HfO2, (100)-oriented film, thickness ≈ 10 Å; r2SCAN+rVV10; ionization energy: 8.1 eV
ordered TiPtGe0.5Si0.5 [No. 160]; r2SCANh; calculated band gap: 1.7 eV
ordered GaP0.2As0.4Sb0.4(11-20) surface [No. 160], film thickness 8.2 Å; LAK (remark: doubtful: it includes the strain energy of another functional's geometry); surface energy: 0.5 J/m²
In2SeS [R3m], sheet, 1 layer; PBE+D3(BJ); cleavage energy: 0.3 J/m²
HfSnO4 [P21/c], (001) surface, 5.4 Å film; DFT (PBEsol) (remark: doubtful: it includes the strain energy of another functional's geometry); surface energy: 1.4 J/m²
Cu2Al3(10-10) surface [No. 164], film thickness 10.8 Å; PBEsol+D3(BJ) (remark: doubtful: it includes the strain energy of another functional's geometry); surface energy: 2.2 J/m²
β-brass (CuZn); DFT (PBE); lattice constant a: 2.966 Å; density: 8.203 g/cm³; mean distance to the nearest neighbour: 2.569 Å; mean distance from Cu to its 8 nearest neighbours: 2.569 Å; vs lab value: a = 2.951 Å (CsCl type (B2)), density = 8.32 g/cm³ (zhanghengite, calculated from X-ray cell)
HfVSe4 [No. 10], 2D form, 2L; DFT-LDA; magnetic moment: 0.2 μB per atom